Computed values

crystal  symmetry  system  method  remark  result
PtS2  P-3m1  +1.6% uniaxial strain along [1-100], other dimensions held  PBE+D3(BJ)  -  elastic strain energy 3.016 meV per atom; uniaxial stress σ (positive in tension) 3.581 GPa
Ba2HfO8Si2  P4bm  -  r2SCAN+rVV10  doubtful: it includes the strain energy of another functional's geometry  formation energy -3.4 eV per atom